Computed values

Q: What does PET-OMAD-S (machine-learned potential) give for monoclinic Ga2AlInAs2Sb2 in C2/m?
A: The formation energy is -0.03 eV atom⁻¹.

Task: estimate the rMS-RPBEl result for CsCl-type iron monosilicide (remark: doubtful: it includes the strain energy of another functional's geometry).
Answer: formation energy -0.49 eV atom⁻¹
As measured, FeSi (P213) has a formation enthalpy of -80.3 kJ/mol (298 K).

Q: What does LDA give for orthorhombic Pd3Cu2Au3 in Amm2 (remark: doubtful: it includes the strain energy of another functional's geometry)?
A: The formation energy is -0.06 eV atom⁻¹.

Q: What does LDA give for orthorhombic BaPbSr2Hf2S8 in Amm2 (remark: doubtful: it includes the strain energy of another functional's geometry)?
A: The formation energy is -1.72 eV atom⁻¹.

Task: estimate the r²SCAN+rVV10+SOC result for monoclinic Pb5STe4 in C2/m (remark: doubtful: it includes the strain energy of another functional's geometry).
Answer: formation energy -0.43 eV atom⁻¹

Task: estimate the PET-OMat-S (machine-learned potential) result for monoclinic Mg2SeS5 in C2/c.
Answer: formation energy -0.46 eV atom⁻¹

Task: estimate the SevenNet-0 (machine-learned potential) result for trigonal KRuTeO6 in P312 (remark: not the ground state).
Answer: formation energy -1.19 eV atom⁻¹

Q: What does PET-OMAD-S (machine-learned potential) give for monoclinic PtSeS in P2/m (remark: doubtful: it includes the strain energy of another functional's geometry)?
A: The formation energy is -0.41 eV atom⁻¹.

Q: What does BEEF-vdW give for monoclinic CuBSSe in Cc (remark: doubtful: it includes the strain energy of another functional's geometry)?
A: The formation energy is -0.22 eV atom⁻¹.

Task: estimate the HSE06 result for Ag2HgGeSe2Te2 in Fmm2 (remark: doubtful: it includes the strain energy of another functional's geometry).
Answer: formation energy -0.23 eV atom⁻¹

Task: estimate the r2SCAN result for rhombohedral ScBiTe3 in R3m (remark: doubtful: it includes the strain energy of another functional's geometry).
Answer: formation energy -0.83 eV atom⁻¹

Task: estimate the PBEsol result for orthorhombic SrYCuSeTe2 in Cmcm.
Answer: formation energy -1.33 eV atom⁻¹

Q: What does WC give for monoclinic Ba2SrMg3O6 in C2?
A: The formation energy is -2.75 eV atom⁻¹.

Task: estimate the PBEsol result for orthorhombic ZnCu2Ag12 in Immm.
Answer: formation energy 0.03 eV atom⁻¹

Q: What does r²SCAN+SOC give for rhombohedral Pt3Zn2 in R-3m (remark: doubtful: it includes the strain energy of another functional's geometry)?
A: The formation energy is -0.38 eV atom⁻¹.

Q: What does PET-OMat-S (machine-learned potential) give for Ta5Mo4 in I4/mmm?
A: The formation energy is -0.15 eV atom⁻¹.

Q: What does r2SCAN give for ZrIr2 in Fd-3m?
A: The formation energy is -0.76 eV atom⁻¹.

Task: estimate the TM result for tetragonal NbIr8 in I4/mmm (remark: doubtful: it includes the strain energy of another functional's geometry).
Answer: formation energy -0.22 eV atom⁻¹

Task: estimate the HSE06 result for cubic Mg3HgTe4 in P-43m.
Answer: formation energy -0.84 eV atom⁻¹

Task: estimate the optB86b-vdW result for monoclinic Au6AgIn3 in P2_1/m (remark: doubtful: it includes the strain energy of another functional's geometry).
Answer: formation energy -0.11 eV atom⁻¹

Q: What does PBEsol give for monoclinic AuCoS2 in P2/c?
A: The formation energy is -0.37 eV atom⁻¹.

Task: estimate the r2SCAN result for trigonal BaIrPtS6 in P312.
Answer: formation energy -0.61 eV atom⁻¹

Q: What does HSE06 give for hexagonal W3MoC4 in P-6m2 (remark: doubtful: it includes the strain energy of another functional's geometry)?
A: The formation energy is -0.20 eV atom⁻¹.

Task: estimate the LAK result for a 2D sheet of monoclinic WMoO6 in Pm (1 layer) (remark: doubtful: it includes the strain energy of another functional's geometry).
Answer: formation energy -2.22 eV atom⁻¹